Simulation summary

compound & space group & case & theory & result \\
\hline
Sr$_{4}$GeSi$_{3}$ & Pmm2, #25 & - & r²SCAN & L* value 69; CIELAB red-green coordinate a* -6; color parameter b* 0.00; chroma C* 6 \\
KPtCl$_{6}$ & C2/c, #15 & - & r²SCAN+rVV10 & total spin magnetic moment with spin-orbit coupling 0.62 μB per formula unit \\
SrNi$_{2}$RuGa$_{4}$ & R$\bar{3}$m, #166 & 99Ru Mössbauer spectrum & r²SCAN & Ru isomer shift δ (vs. Ru metal) -0.52 mm/s; electric quadrupole interaction parameter eQV_zz for ruthenium -0.15 mm/s; electric field gradient (EFG) V$_{zz}$ at ruthenium nuclei -1.92 ×10²¹ V/m²; EFG asymmetry (Ru) 0.00 \\
CrFe2Pt9 & P4/mmm & - & r²SCAN & Cr 3d orbital occupancy per atom 4.9; occupied Cr 3d band centre relative to E$_{F}$ -1.97 eV; Fe 3d orbital occupancy per atom 6.4; occupied Fe 3d band centre relative to E$_{F}$ -4.13 eV; Pt 5d orbital occupancy per atom 9.0; occupied Pt 5d band centre relative to E$_{F}$ -3.67 eV \\
Y$_{5}$Mg$_{13}$Zn$_{5}$ & Cmcm, #63 & - & r²SCAN & Y 4d partial density of states at the Fermi level per eV per Y atom 1.14; Zn 3d partial density of states at the Fermi level per eV per Zn atom 0.008 \\
Mg$_{8}$PtIn$_{5}$ & I$\bar{4}$m2, #119 & - & r²SCAN & reflectance at 450 nm 78 %; reflectance at 550 nm 78 %; reflectance at 633 nm 77 %; reflectance at 650 nm 77 % \\
C$_{28}$H$_{34}$Cl$_{4}$Cu$_{2}$N$_{4}$O$_{2}$ & P1, #1 & - & r²SCAN+rVV10 & effective hole mass 23° away from the [110] direction 20 m₀ \\
ScTi$_{2}$V & P4/mmm, #123 & - & r²SCAN & real part of the dielectric constant at a wavelength of 633 nm 6.8; absorptive part ε$_{2}$ of the complex permittivity for 633 nm light 20 \\